Computed values

Formula, Symmetry, Case, Theory, Result
magnesium sulfide, No. 62, -, r2SCAN, shear modulus G 18 GPa; modulus of elasticity 48 GPa
Ca2ZrO4, Pbam, -, r2SCAN, bulk modulus K 134 GPa
Ir8O, No. 166, -, r2SCAN, energy relative to competing phases 284 meV atom⁻¹; DOS at E_F 0.80 per eV per atom
Li2NH, Pnma, (101) surface, r2SCAN, surface energy 0.53 J/m2
Ag3BiSe4, C2/m, -, r2SCAN+rVV10, mean atomic volume 22.7 Å^3/atom
Y4Rh3, I-43d, (321) surface, r2SCAN, surface energy 1.23 J/m2
Hf2CuN3, No. 166, -, r2SCAN, bulk modulus K 209 GPa
TlMg3Zn8Te12, P1, -, HSEsol, formation energy per atom -0.62 eV atom⁻¹
KAgY2F8, P21/m, -, r2SCAN, formation energy per atom -3.71 eV atom⁻¹
Al10Ni5Fe4, No. 166, -, r2SCAN, maximum atomic magnetic moment μ_max 0.94 Bohr magnetons; volume magnetization μ_0M 0.00 T; magnitude of the spin polarisation P at the Fermi energy 0.00 %; energy of the lowest non-ferromagnetic order relative to the ferromagnetic state -144 meV per magnetic atom
Li2TlCa4InO8, P2, -, r2SCAN+rVV10, density 5.18 g/cm3; energy relative to competing phases 19 meV atom⁻¹; cohesive energy (E_coh) 4.94 eV atom⁻¹
PtTa2Se6, No. 9, -, r2SCAN+rVV10, density 8.24 g/cm3; energy relative to competing phases 14 meV atom⁻¹; cohesive energy (E_coh) 5.10 eV atom⁻¹; DOS at E_F 0.15 per eV per atom